When Au6Mg5Cu3 (Amm2) is calculated with HSE06 (remark: doubtful: it includes the strain energy of another functional's geometry), the ΔE_mix vs. I4/mmm Au3Mg4 and I4/mmm Au3Cu4 is -19.33 meV per atom. When Au3Mg2Cu2 (I4mm) is calculated with optB88-vdW (remark: doubtful: it includes the strain energy of another functional's geometry), the ΔE_mix vs. I4/mmm Au3Mg4 and I4/mmm Au3Cu4 is -41.05 meV per atom.